DFT results

## beta-Ga₂O₃ (C2/m, monoclinic), hydrogen-calcium pair (Hᵢ–Ca_Ga), charge +1, spin 1/2, on the Ga site with 6 O at a mean 2.00 Å, about C1 symmetry, nucleus: H with 1 O at 1.00 Å, part of the defect, 4.24 Å from the atom with the most spin
HSE06 results
¹H principal hyperfine coupling constant (smallest in magnitude): -0.84 MHz
median-magnitude eigenvalue of A(¹H): -0.92 MHz
¹H A-tensor principal component of greatest magnitude: 1.76 MHz